- In2LaPt (Cmcm, No. 63): PBEsol lowest optical phonon at the zone centre (negative if imaginary) 65.05 cm⁻¹
- Ag2PtI3Br (Amm2, No. 38), on the lattice of K2PtI3Br: BLYP computed smallest direct gap 0.588 eV
- Ca2CoZnO6 (C2/m, No. 12): PBEsol magnetic moment 0.30 μB/atom
- Co3Ni3Al5Ge (Cmm2, No. 35): r²SCAN density of states within about 0.4 eV of the Fermi level 0.325 states/eV per atom, spin polarisation near the Fermi level 11.56 %, largest spin moment on one atom 0.877 μB
- Pb2SnSTe2 (I4/mmm), at 1.5 GPa: HSE06 change in volume -3.093 %
- U2TlSe6 (Immm), +2.4% biaxial strain in the (001) plane: CHGNet 0.3.0 (machine-learned potential) (remark: doubtful: it relaxed to a cell whose proportions differ from the given one's by over 8%) energy relative to the unstrained cell 2.271 meV/atom, mean in-plane stress, positive in tension 0.647 GPa
- Ir8Ni (I4/mmm, No. 139), +1.5% uniaxial strain along [100], other dimensions held: r²SCAN density of states within about 0.2 eV of the Fermi level 1.070 states/eV per atom, energy relative to the unstrained cell 5.991 meV/atom, uniaxial stress, positive in tension 8.884 GPa
- PbAl2ZrO6 (Amm2, No. 38): PBEsol electron effective mass 2.19 m_e